First-principles data

Calculations on Si on N's site in wurtzite AlN (P63mc) (charge +2, spin 3/2, about C3v symmetry, nucleus: Al with 4 N at 1.86 to 2.11 Å, 1 Si at 2.42 Å and 3 Al at 2.61 Å, 2.42 Å from the atom with the most spin) with HSE06 (remark: the isotropic part lacks core polarization) yield a principal ²⁷Al hyperfine coupling of smallest magnitude of -8.81 MHz, a ²⁷Al principal hyperfine constant Aii (middle in magnitude) of -18.0 MHz and a largest-magnitude principal value of the ²⁷Al hyperfine tensor of -18.0 MHz.

With HSE06, we obtain for an oxygen–aluminum divacancy (V_O–V_Al) in θ-Al2O3 (charge 0, spin 1/2, on the Al site with 4 O at a mean 1.77 Å and the O site with 3 Al at a mean 1.83 Å, about Cs symmetry, nucleus: Al with 4 O at 1.73 to 1.80 Å, 3.37 Å from the atom with the most spin, mean of 2 alike) (remark: the isotropic part lacks core polarization) a principal ²⁷Al hyperfine coupling of smallest magnitude of 0.45 MHz, a ²⁷Al principal hyperfine constant Aii (middle in magnitude) of -0.95 MHz and a largest-magnitude principal value of the ²⁷Al hyperfine tensor of -1.03 MHz.